Computed values

YScCo2Ga10 [Pmmm]
functional: r2SCAN
DOS within ~0.4 eV of E$_F$: 0.269 states/eV per atom